Nb4SbS8 [P63/mmc]
functional: r2SCAN meta-GGA
field gradient Vzz (Sb): 6.10 ×10²¹ V/m²
field gradient's asymmetry (Sb): 0.00
quadrupole coupling size (Sb): 80.1 MHz
highest NQR line (Sb): 24.0 MHz